| crystal | case | theory | remark | result |
|---|---|---|---|---|
| ZrSiO4 glass | one Ar atom | PBE0-D3(BJ) on r²SCAN+rVV10 geometries | not checked against measurements; a learned potential made the glass | barrier to permeation (highest point of the easiest path through the glass, relative to the free gas, median over 5 cells) 2.47 eV; barrier to diffusion (highest point of the easiest path through the glass, relative to the lowest site, median over 5 cells) 2.34 eV |
| HfAl2O5 glass | one Kr atom, at one cell's bottleneck, in a ring of 4 Al, 2 Hf and 6 O atoms, centred 1.54 Å from the nearest atom of the undisturbed glass, closest contact Kr to O 2.54 Å | rev-vdW-DF2 on r²SCAN+rVV10 geometries | not checked against measurements; a learned potential made the glass; bonds of the glass change; a lower path may be missing | barrier to permeation (highest point of the easiest path through the glass, relative to the free gas) 5.85 eV; barrier to diffusion (highest point of the easiest path through the glass, relative to the lowest site) 4.37 eV |